[r2SCAN+rVV10] unpassivated germanium (100) in the p(2×2) tilted-dimer structure, Cl atom (in Cl3Hf; bonded to Hf; Cl-Hf 2.30 Å) of the adsorbed product of the step HfCl4 → HfCl3* + Cl*, surface concentration Γ = 0.78 nm⁻² (remark: the product may have lower forms): vertical distance above the highest heavy atom of the adsorbate-free surface = 1.5 Å
[r2SCAN+rVV10] OH-terminated m-HfO2(-111) (terminal OH: 2.3 nm⁻², bridging OH: 2.3 nm⁻²), N atom (in C4H11HfN2; bonded to 2 C and Hf, and to Hf of the surface; N-C 1.46 to 1.48 Å, N-Hf 2.15 Å, N-surface Hf 2.27 Å) of the adsorbed product of the step O-Hf(NMe2)3* → O-Hf(NMe2)(NMeCH2)* + HNMe2 (earlier: Hf(NMe2)4 binds at O-H and loses NMe2 as HNMe2), surface concentration Γ = 0.76 nm⁻² (remark: the product may have lower forms): vertical distance above the highest heavy atom of the adsorbate-free surface = 0.5 Å
[r2SCAN+rVV10] amorphous SiO2 with 4.1 Si-CH3 per nm², F atom (in C4F5; bonded to C; F-C 1.36 Å; one of 4 alike) of reacted hexafluorobutadiene (split into C5H3F5 (with CH3 from the slab, with no bond to the surface) and F (on Si)), coverage 0.69 per nm² (remark: one small patch, and a learned potential made the glass; other products may be lower): vertical distance above the highest heavy atom of the adsorbate-free surface = -1.5 Å
[r2SCAN+rVV10] Ru(0001) (clean surface), N atom (in C8H24N4Ta; bonded to 2 C and Ta, and to Ru of the surface; N-C 1.46 Å, N-Ta 2.32 Å, N-surface Ru 2.15 Å) of reacted Ta(NMe2)5 (split into C8H24N4Ta (on Ru) and C2H6N (on Ru)), surface concentration Γ = 0.99 nm⁻² (remark: other products may be lower): vertical distance above the highest heavy atom of the adsorbate-free surface = 2.2 Å
[r2SCAN+rVV10] clean surface of InGaZnO4 in the amorphous phase, F atom (bonded to C; F-C 1.39 Å) of intact adsorbed hexafluorobutadiene, surface concentration Γ = 0.86 nm⁻² (remark: one small patch, and a learned potential made the glass; a bond of the surface opens): vertical distance above the highest heavy atom of the adsorbate-free surface = 0.8 Å
[r2SCAN+rVV10] Mo(110) (clean surface), F atom (bonded to C; F-C 1.34 Å; one of 3 alike) of intact adsorbed hexafluoroacetylacetone (enol), surface concentration Γ = 0.89 nm⁻²: vertical distance above the highest heavy atom of the adsorbate-free surface = 3.5 Å
[r2SCAN+rVV10] Ir(111) surface with a 1/4 ML (2×2) oxygen overlayer in fcc hollow sites, N atom (bonded to 2 C and Zr; N-C 1.37 to 1.45 Å, N-Zr 2.15 Å; one of 2 alike) of intact adsorbed ZrCp(NMe2)3, surface concentration Γ = 0.98 nm⁻²: vertical distance above the highest heavy atom of the adsorbate-free surface = 2.1 Å
[r2SCAN+rVV10] clean (100) surface of TiN, O atom (bonded to C, and to Ti of the surface; O-C 1.18 Å, O-surface Ti 2.25 Å; one of 2 alike) of intact adsorbed tricarbonyl(1,3-cyclohexadiene)ruthenium, surface concentration Γ = 0.86 nm⁻²: vertical distance above the highest heavy atom of the adsorbate-free surface = 2.1 Å
[r2SCAN+rVV10] Si(100)-(2×1) with the dangling bond of every dimer atom saturated by one Cl, F atom (bonded to Si of the surface; F-surface Si 1.58 Å; one of 2 alike) of reacted NF3 (split into N (on Si) and 3 × F (on Si)), surface concentration Γ = 0.85 nm⁻² (remark: other products may be lower): vertical distance above the highest heavy atom of the adsorbate-free surface = 0.0 Å
[r2SCAN+rVV10] hydroxylated monoclinic ZrO2(-111), with 4.5 bridging OH per nm², Xe atom (no bond to the surface) of reacted XeF2 (split into Xe (with no bond to the surface) and 2 × F (on Zr)), coverage 0.75 per nm² (remark: other products may be lower): vertical distance above the highest heavy atom of the adsorbate-free surface = 2.9 Å
[r2SCAN+rVV10] bare α-Al2O3(0001), Cl atom (bonded to Al of the surface; Cl-surface Al 2.12 Å) of the adsorbed product of the step HfCl3* → HfCl2* + Cl* (earlier: HfCl4 dissociates at its bond to Cl), coverage 0.73 per nm² (remark: the product may have lower forms): vertical distance above the highest heavy atom of the adsorbate-free surface = 2.6 Å
[r2SCAN+rVV10] Rh(111) (clean surface), C atom (bonded to O and 2 C, and to Rh of the surface; C-O 1.40 Å, C-C 1.44 to 1.50 Å, C-surface Rh 2.12 Å) of intact adsorbed acetylacetone (enol), surface concentration Γ = 1.01 nm⁻²: vertical distance above the highest heavy atom of the adsorbate-free surface = 2.2 Å
[r2SCAN+rVV10] Cu(111) (clean surface), F atom (bonded to Mo; F-Mo 1.86 Å) of intact adsorbed MoF6, surface concentration Γ = 1.14 nm⁻²: vertical distance above the highest heavy atom of the adsorbate-free surface = 4.5 Å
[r2SCAN+rVV10] (0001) surface of β-Si3N4 with NH2 and NH coverages of 6.0 and 6.0 nm⁻², Cl atom (bonded to Si; Cl-Si 2.04 Å; one of 4 alike) of intact adsorbed Si2Cl6, surface concentration Γ = 0.67 nm⁻²: vertical distance above the highest heavy atom of the adsorbate-free surface = 5.0 Å
[r2SCAN+rVV10] bare RuAl(110), W atom (in Cl3W; bonded to 3 Cl, and to 2 Ru and 2 Al of the surface) of reacted WCl5 (split into Cl3W (on Al and Ru) and 2 × Cl (on Al and Ru)), coverage 1.00 per nm² (remark: other products may be lower): vertical distance above the highest heavy atom of the adsorbate-free surface = 2.1 Å
[r2SCAN+rVV10] bare C54-TiSi2(001), F atom (bonded to C; F-C 1.30 Å) of intact adsorbed hexafluorobutadiene, coverage 0.64 per nm² (remark: the thin slab distorts; the surface is metastable, as it has a lower form; at best metastable, as a reacted form is lower): vertical distance above the highest heavy atom of the adsorbate-free surface = 4.4 Å